{"formula": "trigonal NbWS2Se2", "sg": "P3m1, trigonal", "case": "-0.8% biaxial strain in the (0001) plane", "xc": "DFT (LDA)", "average DOS within approximately ±0.2 eV of the Fermi level [states/eV per atom]": 0.454, "E(ε) − E(0) [meV atom⁻¹]": 2.120, "mean biaxial stress (tension positive) [GPa]": -2.047}
{"formula": "MoC2", "sg": "P6222", "xc": "DFT (LDA)", "average DOS within approximately ±0.2 eV of the Fermi level [states/eV per atom]": 0.351}